[r²SCAN] O on C's site with added H near the interface of nitrided SiO2 on the polar faces of 4H-SiC, 0.9 Å inside 4H-SiC at interface 1 with nitrided SiO2 (Si face, (0001)) (remark: one site in one model; not checked against measurements): binding energy (positive if bound) relative to interstitial H 4.9 Å into the 4H-SiC (Fermi level at the VBM of 4H-SiC) = 0.67 eV, binding energy (positive if bound) relative to interstitial H 4.9 Å into the 4H-SiC (Fermi level at mid-gap of 4H-SiC) = 2.61 eV, binding energy (positive if bound) relative to interstitial H 4.9 Å into the 4H-SiC (Fermi level at the CBM of 4H-SiC) = 1.37 eV